Simulation summary

Formula  Symmetry  System  Method  Remark  Result  observed
Ca1 O2  C2/c, no. 15  -  HSE06  -  unit-cell edge length a 6.726 Å; length of lattice vector b 3.659 Å; lattice parameter c 7.003 Å; calculated density 3.134 g/cc; mean NN distance 1.774 Å; average distance d_avg from Ca to the 8 nearest atoms 2.402 Å  Ca1 O2 (I4/mmm): density = 3.23 g/cm³
LaIr2Al2B  P4/mmm  -  vdW-DF  -  N(E) within ~0.2 eV of EF 0.854 states/eV per atom  -
Au6 Nb2 Ta1  R-3m, no. 166  -  optB88-vdW  -  cell volume per atom 18 Å3/atom  -
ordered Zr0.5Hf0.5Se2  C2/m, no. 12  -  rVV10  -  cell volume per atom 26 Å3/atom  -
ordered Rb0.8K0.2H  R-3m, no. 166  -  PET-MAD-S 1.6+D3(BJ) (machine-learned potential)  -  cell volume per atom 25 Å3/atom  -
Pd1 Pt3  Cmmm, no. 65  in the unit cell of Pt3Cu  HISS+SOC  -  calculated band gap 0.0 eV  -
AlB2N3  Imm2  -0.5% uniaxial strain along [010]  r2SCAN  -  cell volume per atom 7 Å3/atom  -
MgTiGa2  P4/mmm  -  HSE06  -  frequency of the lowest Γ-point optical mode (negative values denote imaginary frequencies) 151.2 1/cm  -
Lu1 Mo1 N3  Cmcm, no. 63  -  PBEsol  -  calculated band gap 0.6 eV  -
Ag1 Al3 Cu4  P3m1, no. 156  -  MACE-MPA-0 (machine-learned potential)  -  elastic stiffness constant C44 29.25 GPa; Poisson's ratio (Hill) 0.357; polycrystalline P-wave velocity 4.775 km/s; aggregate shear-wave velocity VS 2.250 km/s; Debye temperature (elastic) 311.6 K  -
Ca2 Ge1 O10 Pb1 Zr2  P1, no. 1  -  PBEsol  doubtful  mh* (harmonic average over directions) 3.032 mₑ  -
Au1 Mn1 N1 Ni2  P4/mmm, no. 123  -  r2SCAN  -  unit-cell edge length a 3.842 Å; lattice parameter c 3.935 Å; calculated density 10.96 g/cc; mean NN distance 2.090 Å; average distance d_avg from Mn to the 2 nearest atoms 1.967 Å  -
Ir3 Sr1 Ti2  P4/mmm, no. 123  -  vdW-DF3-opt2  -  cell volume per atom 17 Å3/atom  -
RbKSb2S4  C2  -  PET-OMat-S+D3(BJ) (machine-learned potential)  -  cell volume per atom 30 Å3/atom  -
H6 Li1 Na2 Rh1  P-3m1, no. 164  (0001) biaxial strain, ε = -1.6%  HSE06  -  cell volume per atom 11 Å3/atom  -
CuNb2Sb3  P-4m2  +1.5% uniaxial strain along [001]  PET-MAD-S 1.6 (machine-learned potential)  -  frequency of the lowest Γ-point optical mode (negative values denote imaginary frequencies) 86.49 1/cm  -
Cu1 Ga4 Ir1  P4/mmm, no. 123  -  vdW-DF-cx  -  N(E) within ~0.2 eV of EF 0.456 states/eV per atom  -
orthorhombic perovskite SrZrO3  Pnma, no. 62  under +6.75% shear between [010] and [100]  r2SCAN  -  calculated minimum vertical band gap 4.095 eV  -
Mg1 N1 Sc2 Ti1  P4/mmm, no. 123  -  PET-OMat-S (machine-learned potential)  -  maximum phonon frequency at Γ (simulation cell) 476.3 1/cm  -
As1 C1 Ti2  R3m, no. 160  -  PBEsol  -  orientationally averaged ρλ figure of merit 10.17 10⁻¹⁶ Ω m²; ρλ figure of merit for basal-plane transport 11.13 10⁻¹⁶ Ω m²; relative energy vs. the P63/mmc polymorph 51.08 meV per atom; Poisson's ratio (Hill) 0.307; polycrystalline P-wave velocity 6.925 km/s; aggregate shear-wave velocity VS 3.657 km/s  -
Cr2 O8 W1  P-3m1, no. 164  -  r2SCAN+rVV10  doubtful  mean NN distance 1.674 Å; lattice parameter c 5.743 Å; average Cr-site bond length (4 nearest neighbors) 1.670 Å  -
Be1 Hg2 Te4 Zn1  R3m, no. 160  (10-10) biaxial strain, ε = +2.4%  r2SCAN  -  cell volume per atom 31 Å3/atom  -
InAl2GaAs2Sb2  Pm  +1.5% biaxial strain in the (010) plane, other dimensions held  r2SCAN  without LO-TO splitting  maximum zone-center phonon frequency (no LO-TO splitting) 339 1/cm  -
Zn4Si3GeN8  P1  at 6 GPa  PBE0  -  calculated minimum vertical band gap 5.568 eV  -